Task: estimate the PBE result for orthorhombic Au-Pd compound Au3Pd (space group Pmmn).
Answer: volume 17.5 Å^3/atom

Task: estimate the PET-MAD-S 1.6+D3(BJ) (machine-learned potential) result for rhombohedral scandium gallium oxide ScGaO3 (space group R3c) (+1% biaxial strain parallel to (0001)).
Answer: volume 10.7 Å^3/atom

Q: What does r²SCAN give for tetragonal yttrium aluminum nitride YAlN2 (space group P4/mmm)?
A: The volume is 12.1 Å^3/atom.

Task: estimate the PET-OMat-S (machine-learned potential) result for rhombohedral HgGeO3 (space group R32) (at 6 gigapascals).
Answer: volume 11.8 Å^3/atom